crystal	space group	theory	result
Co2O3	R-3, rhombohedral	r2SCAN+U shifted to the HSE06 gap	ordinary index no at 589 nm (E ⊥ c) 2.73; refractive index along the c axis at 589 nm 2.72
Tl3Y2NpS6	C2/m, monoclinic	r2SCAN+rVV10 shifted to the HSE06 gap	n(589 nm, E ⊥ ab) 2.74; refractive index at 589 nm in a direction 30° from the b axis 2.86; real part of the refractive index at 589 nm with the electric field 30° off the a axis 2.87
RbRuO4	I4_1/a, tetragonal	r2SCAN shifted to the HSE06 gap	ordinary index no at 589 nm (E ⊥ c) 1.94; refractive index along the c axis at 589 nm 2.14
Li3NpS4	P2/c	r2SCAN shifted to the HSE06 gap	n (λ = 589 nm, E at 3° to c) 1.97; refractive index for 589 nm light polarised parallel to the b-axis 3.30; refractive index n for 589 nm light polarised nearly normal to the b–c plane 3.28
Li2CoFeO4	C2/c, monoclinic	r2SCAN+U shifted to the HSE06 gap	n (λ = 589 nm, E at 58° to c) 2.27; refractive index for 589 nm light polarised parallel to the b-axis 2.29; real part of the refractive index at 589 nm with the electric field 14° off the a axis 2.58
C26H26BrN3O3	P1	r2SCAN+rVV10 shifted to the HSE06 gap	real part of the refractive index at 589 nm with the electric field 49° off the a axis 1.58; n (λ = 589 nm, E at 41° to c) 1.87; refractive index at 589 nm in a direction 24° from the b axis 1.99
farringtonite-type Co3(PO4)2	P2_1/c, monoclinic	r2SCAN+U shifted to the HSE06 gap	n (λ = 589 nm, E at 57° to c) 1.68; refractive index for 589 nm light polarised parallel to the b-axis 1.71; real part of the refractive index at 589 nm with the electric field 26° off the a axis 1.72
MnTi(PO4)2	R3, rhombohedral	r2SCAN+U shifted to the HSE06 gap	ordinary index no at 589 nm (E ⊥ c) 1.88; refractive index along the c axis at 589 nm 1.90
Pb2B5O9I	Pnn2, orthorhombic	r2SCAN shifted to the HSE06 gap	refractive index at 589 nm for light polarized along a 2.13; refractive index for 589 nm light polarised parallel to the b-axis 2.20; refractive index along the c axis at 589 nm 1.97
C7H9N2O4P	P-1, triclinic	r2SCAN+rVV10 shifted to the HSE06 gap	refractive index at 589 nm in a direction 52° from the b axis 1.52; n (λ = 589 nm, E at 15° to c) 1.75; real part of the refractive index at 589 nm with the electric field 38° off the a axis 1.96
SrAl3CmO7	Cmm2, orthorhombic	r2SCAN shifted to the HSE06 gap	refractive index at 589 nm for light polarized along a 1.77; refractive index for 589 nm light polarised parallel to the b-axis 1.74; refractive index along the c axis at 589 nm 1.75
Bi4B6O15	C2/c, monoclinic	r2SCAN shifted to the HSE06 gap + SOC	n (λ = 589 nm, E at 46° to c) 2.24; refractive index for 589 nm light polarised parallel to the b-axis 2.25; real part of the refractive index at 589 nm with the electric field 38° off the a axis 2.26